Formula & Symmetry & System & Functional & Remark & Result & experiment \\
\hline
CdLaYAl & #216 & - & rev-vdW-DF2 & - & ΔE_f -0.38 eV per atom & - \\
BaSrV2O7 & C2 & - & PBEsol & doubtful & electron effective mass m* 2.47 m₀ & - \\
SiSn & #186 & (0001) in-plane biaxial strain of -2% & LDA & - & computed band gap E_g 0.29 eV & - \\
W & #191 & - & AM05 & - & computed band gap E_g 0.00 eV & W (Im-3m): band gap 0 eV (a metal, no gap) \\
PdP2 & #15 & - & PBEsol & - & ΔE_f -0.49 eV per atom & - \\
Li3PTe4 & P-43m & - & revTPSS & - & ΔE_f -0.49 eV per atom & - \\
Rb2NaInICl3 & #6 & - & PET-MAD-S 1.6 (machine-learned potential) & - & cell volume per atom 35.2 Å^3/atom & - \\
LaPt2As2 & #139 & - & r²SCAN & - & ρ_0 × λ (∥ c) 18.34 10⁻¹⁶ Ω m² & - \\
Ba3As2P4N8O6 & #2 & - & PBEsol & - & G_Hill 46.54 GPa; E_VRH 117.3 GPa; highest Γ-point phonon frequency of the simulation cell 1152 cm-1; mixing energy relative to Ba3P6N8O6 and Ba3As6N8O6 in the P-3 structure -1.074 meV/atom; isotropic Poisson ratio (VRH) 0.260; polycrystalline longitudinal elastic wave velocity v_l 5.490 km/s & - \\
CsNaS & #187 & - & WC & - & electron effective mass m* 0.29 m₀ & - \\
Sn8Si7C & #160 & - & PBEsol & - & lowest zone-center optical phonon frequency (negative if imaginary) 25.39 cm-1 & - \\
Na2InSbIBr5 & #1 & - & PBEsol & - & directionally averaged hole effective mass (harmonic mean) 0.411 m₀; G_Hill 4.92 GPa; E_VRH 13.41 GPa; highest Γ-point phonon frequency of the simulation cell 163.4 cm-1; mixing energy relative to Na2InSbI6 and Na2InSbBr6 in the R3 structure 4.753 meV/atom; isotropic Poisson ratio (VRH) 0.361 & - \\
ZrTa3Si2Ge2Te4 & #42 & - & rVV10 & - & cell volume per atom 22.7 Å^3/atom & - \\
ZnIn2Te4 & #160 & - & LDA+U & - & cell volume per atom 31.1 Å^3/atom & - \\
Pt2Cu5Ni & #139 & (100) in-plane biaxial strain of +1% & HSEsol & - & computed band gap E_g 0.00 eV & - \\
CaVBr5Cl & #1 & - & r²SCAN+rVV10 & - & net magnetization 0.12 Bohr magnetons per atom & - \\
GeSi2C3 & #8 & (001) in-plane biaxial strain of +2% & PET-OMat-S (machine-learned potential) & - & E_strain 11.92 meV/atom; average in-plane normal stress (+ tensile, − compressive) 7.976 GPa & - \\
LaMnSbO6 & #149 & (10-10) in-plane biaxial strain of -2% & r²SCAN & - & maximum local spin moment 2.628 μB; E_strain 7.823 meV/atom; average in-plane normal stress (+ tensile, − compressive) -4.789 GPa & - \\
Na2ZnCl4 & #65 & - & WC & - & cell volume per atom 24.0 Å^3/atom & - \\
MnPbO3 & #148 & - & SCAN & - & net magnetization 0.00 Bohr magnetons per atom & - \\
Ir4As4Te3Se & #146 & - & PBEsol & - & static dielectric constant 24.7 & - \\
Zr3Pd2Zn & #99 & - & r²SCAN & - & cell volume per atom 18.5 Å^3/atom & - \\
NbRu2Cu & #123 & - & HSE06 & - & computed band gap E_g 0.00 eV & - \\
La2Co2RhNi & #12 & - & PBEsol & - & cell volume per atom 16.1 Å^3/atom & - \\
B2 NiAl & - & applied [110]–[001] shear of +4.5% & CHGNet 0.3.0 (machine-learned potential) & without LO-TO splitting & top zone-centre optical mode 223 cm-1 & - \\
W2TaMo3 & #99 & - & TM & - & ΔE_f -0.08 eV per atom & - \\
LiNi2IO6 & #146 & - & r²SCAN & without LO-TO splitting & top zone-centre optical mode 660 cm-1 & - \\
TaNb2Mo3 & #38 & - & PBEsol & - & cell volume per atom 16.3 Å^3/atom & - \\
Mo3WN2 & #25 & ε_[001] = -1%, uniaxial & MN15-L & - & N(E) within ~0.2 eV of E_F 0.345 states/eV per atom & - \\
Ti6Nb3NiPd2 & #65 & - & PBEsol & doubtful: it relaxed to a cell whose proportions differ from the given one's by over 8% & N(E) within ~0.4 eV of E_F 1.016 states/eV per atom; G_Hill 54.98 GPa; E_VRH 147.7 GPa; highest Γ-point phonon frequency of the simulation cell 272.4 cm-1; mixing energy relative to Ti2NbPd and Ti2NbNi in the P4/mmm structure 7.778 meV/atom; isotropic Poisson ratio (VRH) 0.344 & - \\
Ru2Pt3 & #166 & - & PBEsol+DMFT & - & maximum long-time d-shell magnetic moment in the paramagnetic phase 0.122 μB; largest instantaneous d-electron local moment 1.607 μB; QP mass enhancement 1.089 & - \\
CuZn2GaTe4 & #121 & - & MACE-MPA-0 (machine-learned potential) & - & lowest zone-center optical phonon frequency (negative if imaginary) 55.30 cm-1 & - \\